Computed values

a shorted capacitor of tetragonal (P4mm) KNbO3 (001) between Ru-ended RuAl(001) electrodes, 16 cation planes thick, ending in NbO2 below and KO above, CsCl-type RuAl strained to fit the film, abrupt single-domain model, polarized away from the top interface
functional: r²SCAN+rVV10
remark: not checked against measurements; the electrode is strained by up to 5.8%; sensitive to the k-mesh; carriers spilled into the film in r2SCAN+rVV10, so barriers and fields reflect a pinned band edge, not the interface
mid-film electric displacement: 31.2 μC cm⁻²

short-circuited Al(001)/PbTiO3(001)/Al(001) capacitor with a tetragonal P4mm film, 16 cation layers, TiO2 below, PbO above, fcc Al lattice-matched to the film, abrupt interfaces, monodomain, polarization oriented away from the top interface
functional: r²SCAN+rVV10
remark: not checked against measurements; an electrode reconstructed; sensitive to the k-mesh; carriers spilled into the film in r2SCAN+rVV10, so barriers and fields reflect a pinned band edge, not the interface
mid-film electric displacement: 68.5 μC cm⁻²